AcScO3 [Pnma] was studied in DFT (r2SCAN), where its net magnetization equals 0.00 Bohr magnetons per atom. Within DFT (r2SCAN), the (0001) surface of TlAlO2 [R32] is found to have an IE (semilocal DFT) of 5.22 eV and a semilocal EA of 2.21 eV. Within DFT (r2SCAN), Pt6Sn2P (10-12) [P-62m, hexagonal] is found to have a surface formation energy of 0.70 J/m2. Within DFT (r2SCAN), ThTcRuP2 [P4/nmm, tetragonal] is found to have an average volume per atom of 16.8 Å³/atom. The (110) surface of MgPd2Sb [Fm-3m] was studied in DFT (r2SCAN), where its WF equals 4.29 eV. PrNi2Sb2 [P4/nmm, tetragonal] was studied in DFT (r2SCAN), where its E_form equals -0.69 eV per atom. CsNaPd4P4 [P4/mmm, tetragonal] was studied in DFT (r2SCAN), where its mass density equals 5.79 g cm⁻³, its decomposition energy (negative if stable) equals 81 meV per atom, its cohesive energy (E_coh) equals 3.68 eV per atom and its electronic density of states at the Fermi level N(E_F) equals 0.51 per eV per atom. fluorite-type LuH2 [Fm-3m, cubic] (without spin polarization) was studied in DFT (r2SCAN), where its mass density equals 9.45 g cm⁻³, its cohesive energy (E_coh) equals 3.76 eV per atom and its electronic density of states at the Fermi level N(E_F) equals 0.182 per eV per atom. In experiments on LuH2 (fluorite, Fm-3m), the density is 9.22 g/cm³.